crystal & space group & system & theory & remark & result \\
\hline
antipolar Pbca Hf$_{0.5}$Zr$_{0.5}$O$_2$ (201) slab in vacuum (12 cation layers) & - & indexed on a 10.0 × 5.2 × 5.1 Å cell, Hf and Zr in alternate planes, bare & r2SCAN on r2SCAN+rVV10 geometries & not checked against measurements & surface energy (mean of both faces) 1.6 J/m²; energy relative to the bulk monoclinic (P21/c) phase 355.7 meV per cation; energy of the crystal that it was cut from relative to the bulk monoclinic (P21/c) phase 40.9 meV per cation; magnitude of the difference between its faces' vacuum levels 0.00 eV \\
a free-standing (001) film of 2 cation layers cut from polar orthorhombic (Pca21) HfO2 & - & polar axis c, with 1 × (OH⁻ added on the positive face and H⁺ added on the negative face) per 26 Å² cell & HSE06 on r2SCAN+rVV10 geometries & not checked against measurements; it may have no barrier to the lower form; only metastable & surface energy (mean of both faces, relative to the crystal and free H2O at 0 K) 1.1 J/m²; energy relative to the bulk monoclinic (P21/c) phase and free H2O at 0 K 1007.0 meV per cation \\
TiN & Fm$\bar{3}$m & (375) face, unreconstructed, vicinal to Ti-ended (111), second lowest-energy edge termination in PBEsol at midway chemical potentials, whose least coordinated atom is Ti with 2 neighbours, stoichiometric & r2SCAN+rVV10 on rescaled PBEsol geometries & not checked against measurements; run without spin, though a magnetic state lies lower & surface energy (chemical potentials midway between the pure elements' limits) 4.4 J/m² \\
freestanding (110)-oriented rutile TiO$_2$ (P42/mnm) film 4 cation layers thick & - & 2×1 cell, with 1 × (O replaced by 2 Cl) on each face per 38 Å² cell & LDA on r2SCAN+rVV10 geometries & not checked against measurements & surface energy (mean of both faces, relative to the crystal and free HCl and H2O at 0 K) 0.4 J/m²; energy change from the bare film (per O replaced by 2 Cl, taking up HCl and giving off H2O, negative if favorable) -0.941 eV; magnitude of the difference between its faces' vacuum levels 0.00 eV \\
self-standing CeO$_2$(100) film of 6 cationic layers derived from the bulk Fm-3m fluorite structure & - & with 3 HF taken up on each face per 29 Å² cell & LDA on r2SCAN+rVV10 geometries & not checked against measurements & surface energy (mean of both faces, relative to the crystal and free HF at 0 K) -1.4 J/m²; energy relative to the bulk cubic (fluorite, Fm-3m) phase and free HF at 0 K -414.9 meV per cation; energy change from the bare film (per HF taken up, negative if favorable) -2.002 eV \\
isolated slab of 7 cation layers cleaved from bulk α-Ga$_2$O$_3$ (corundum, R$\bar{3}$c) along the (10$\bar{1}$0) plane & - & indexed on a 5.0 × 5.0 × 13.4 Å cell, bare & one-shot HSE06 on r2SCAN+rVV10 orbitals and geometries & not checked against measurements; it may have no barrier to the lower form; only metastable & surface energy (mean of both faces) 1.5 J/m²; energy relative to the bulk β (C2/m) phase 532.3 meV per cation \\